{"compound": "Cr2C", "space_group": "Fddd", "method": "DFT-r2SCAN", "density of states within about 0.4 eV of the Fermi energy [states/eV per atom]": 0.740}
{"compound": "Ta11Ru", "space_group": "No. 12", "method": "DFT-r2SCAN", "density of states within about 0.4 eV of the Fermi energy [states/eV per atom]": 1.007}
{"compound": "Sr3RhIn3Sn2", "space_group": "No. 157", "system": "neutral Sn vacancy (VSn), 27-atom cell", "method": "rev-vdW-DF2", "remark": "doubtful: the average over energy may be far from the value at the Fermi level itself, and can even change the other way", "density of states within about 0.4 eV of the Fermi energy [states/eV per atom]": 0.564}
{"compound": "FePtPdNi", "space_group": "No. 38", "method": "DFT-r2SCAN", "density of states within about 0.4 eV of the Fermi energy [states/eV per atom]": 0.628, "degree of spin polarisation around EF [%]": -54.34, "largest single-site spin moment (m_max) [Bohr magnetons]": 3.478}
{"compound": "LaZn4Ga2", "space_group": "No. 10", "method": "SOGGA", "density of states within about 0.4 eV of the Fermi energy [states/eV per atom]": 0.318}
{"compound": "Ag5Al6", "space_group": "No. 12", "method": "HISS", "density of states within about 0.4 eV of the Fermi energy [states/eV per atom]": 0.253}
{"compound": "Ti5Fe4Ga", "space_group": "No. 123", "system": "neutral Ti vacancy (VTi) (site 3 of 3), 40-atom cell", "method": "DFT-PBEsol", "density of states within about 0.4 eV of the Fermi energy [states/eV per atom]": 0.539}
{"compound": "Pt3PdCo2Si6", "space_group": "No. 25", "method": "DFT-PBEsol", "density of states within about 0.4 eV of the Fermi energy [states/eV per atom]": 0.304, "modulus of rigidity (Hill average) [GPa]": 79.47, "VRH Young's modulus [GPa]": 210.7, "maximum phonon frequency at Γ (simulation cell) [cm-1]": 414.5, "Poisson's ratio (Hill)": 0.325, "polycrystalline longitudinal sound velocity [km/s]": 5.464}
{"compound": "Hf2FeIr2CuGa2", "space_group": "No. 115", "system": "Zr-on-Hf substitution (ZrHf), 12.5% Zr", "method": "DFT-r2SCAN", "density of states within about 0.4 eV of the Fermi energy [states/eV per atom]": 0.470, "degree of spin polarisation around EF [%]": 12.55, "net magnetic moment of the simulation cell (spin only) [Bohr magnetons]": 3.681, "largest single-site spin moment (m_max) [Bohr magnetons]": 1.507}
{"compound": "LaRh6Ge3As", "space_group": "No. 187", "system": "Zn-on-Ge substitution (ZnGe), 1 in 9", "method": "rVV10", "density of states within about 0.4 eV of the Fermi energy [states/eV per atom]": 0.420}
{"compound": "SrPd3Cu2", "space_group": "No. 191", "method": "BEEF-vdW", "density of states within about 0.4 eV of the Fermi energy [states/eV per atom]": 0.465}
{"compound": "TaNb5As2P4", "space_group": "No. 8", "system": "neutral As vacancy (VAs) (site 2 of 2), 36-atom cell", "method": "DFT-PBEsol", "density of states within about 0.4 eV of the Fermi energy [states/eV per atom]": 0.370}
{"compound": "TiIr2", "space_group": "No. 12", "method": "DFT-r2SCAN", "density of states within about 0.4 eV of the Fermi energy [states/eV per atom]": 0.563}
{"compound": "FeAl6Si2", "space_group": "No. 189", "method": "vdW-DF-cx", "density of states within about 0.4 eV of the Fermi energy [states/eV per atom]": 0.371}
{"compound": "Sc3Ru2Pt", "space_group": "No. 164", "system": "neutral Ru-on-Sc antisite (RuSc) (next to 4 Pt and 4 Ru), 36-atom cell", "method": "DFT (LDA)", "density of states within about 0.4 eV of the Fermi energy [states/eV per atom]": 0.499}
{"compound": "TiIrAl5", "space_group": "No. 123", "system": "neutral Ti-on-Al antisite (TiAl) (11-fold site), 28-atom cell", "method": "DFT (LDA)", "density of states within about 0.4 eV of the Fermi energy [states/eV per atom]": 0.470}
{"compound": "SnSbTe3", "space_group": "P21/m", "method": "HISS", "density of states within about 0.4 eV of the Fermi energy [states/eV per atom]": 0.346}
{"compound": "PtNi2CuAl4", "space_group": "No. 47", "method": "DFT-r2SCAN", "density of states within about 0.4 eV of the Fermi energy [states/eV per atom]": 0.308}
{"compound": "Ca2In8Sn", "space_group": "No. 65", "system": "Pb-on-In substitution (PbIn) (site 3 of 3), 1 in 24", "method": "DFT (LDA)", "density of states within about 0.4 eV of the Fermi energy [states/eV per atom]": 0.510}
{"compound": "PdS", "space_group": "No. 164", "system": "P-on-S substitution (PS), under +2% of biaxial strain in the (0001) plane, 1 in 18", "method": "DFT-PBEsol", "density of states within about 0.4 eV of the Fermi energy [states/eV per atom]": 0.555}
{"compound": "CsF2", "space_group": "I4/mmm", "method": "DFT-PBEsol", "density of states within about 0.4 eV of the Fermi energy [states/eV per atom]": 0.476, "modulus of rigidity (Hill average) [GPa]": 14.55, "VRH Young's modulus [GPa]": 36.12, "second-order elastic constant C11 [GPa]": 30.13, "second-order elastic constant C12 [GPa]": 15.30, "second-order elastic constant C13 [GPa]": 3.93}
{"compound": "NiP2", "space_group": "No. 58", "system": "Cu-on-Ni substitution (CuNi), 1 in 8", "method": "DFT-PBEsol", "density of states within about 0.4 eV of the Fermi energy [states/eV per atom]": 0.294}
{"compound": "Fe3Si", "space_group": "Fm-3m", "system": "Ir substituting for Fe (next to 8 Fe), 1 in 24", "method": "OFR2", "density of states within about 0.4 eV of the Fermi energy [states/eV per atom]": 0.852, "degree of spin polarisation around EF [%]": 2.26, "net magnetic moment of the simulation cell (spin only) [Bohr magnetons]": 39.04, "largest single-site spin moment (m_max) [Bohr magnetons]": 2.494}
{"compound": "TaNbIn", "space_group": "No. 107", "system": "neutral Nb-on-Ta antisite (NbTa), 27-atom cell", "method": "HSEsol", "density of states within about 0.4 eV of the Fermi energy [states/eV per atom]": 0.582}
{"compound": "La3GeSe2", "space_group": "No. 12", "system": "Si-on-Ge substitution (SiGe), 1 in 5", "method": "DFT-r2SCAN", "density of states within about 0.4 eV of the Fermi energy [states/eV per atom]": 0.351}
{"compound": "IrNi6Ag", "space_group": "No. 123", "method": "HSE03", "density of states within about 0.4 eV of the Fermi energy [states/eV per atom]": 0.466, "degree of spin polarisation around EF [%]": -50.29, "largest single-site spin moment (m_max) [Bohr magnetons]": 0.988}
{"compound": "ZrRhNiIn", "space_group": "No. 216", "system": "Ga-on-In substitution (GaIn), 1 in 8", "method": "HISS", "density of states within about 0.4 eV of the Fermi energy [states/eV per atom]": 0.553}
{"compound": "Ni4Ag3In3", "space_group": "No. 164", "system": "neutral In-on-Ag antisite (InAg) (11-fold site), 30-atom cell", "method": "DFT-PBEsol", "density of states within about 0.4 eV of the Fermi energy [states/eV per atom]": 0.574}
{"compound": "In4Ga2Sb5P", "space_group": "No. 5", "method": "DFT-r2SCAN", "density of states within about 0.4 eV of the Fermi energy [states/eV per atom]": 0.514, "formation energy referenced to the C2/m phases of In2GaSb3 and In2GaP3 [meV atom⁻¹]": 4.294}
{"compound": "Hf3Co4Ge4", "space_group": "C2/m", "system": "Ti substituting for Hf (6-fold site), 1 in 9", "method": "DFT-HSE06", "density of states within about 0.4 eV of the Fermi energy [states/eV per atom]": 0.366}
{"compound": "MnNi4Si5Ge", "space_group": "No. 8", "method": "DFT-r2SCAN", "density of states within about 0.4 eV of the Fermi energy [states/eV per atom]": 0.342, "degree of spin polarisation around EF [%]": -10.51, "largest single-site spin moment (m_max) [Bohr magnetons]": 4.023, "formation energy referenced to the I-42m phases of MnNi4Ge6 and MnNi4Si6 [meV atom⁻¹]": 4.503}
{"compound": "KOsOCl4", "system": "Cs substituting for K in a sheet, 1 in 4", "method": "DFT-HSE06", "density of states within about 0.4 eV of the Fermi energy [states/eV per atom]": 0.041, "degree of spin polarisation around EF [%]": -77.22, "largest single-site spin moment (m_max) [Bohr magnetons]": 1.279}